rutile niobium dioxide, P = 4 GPa; revPBE; density of states N(E) averaged over approximately E_F ± 0.2 eV 0.514 states/eV per atom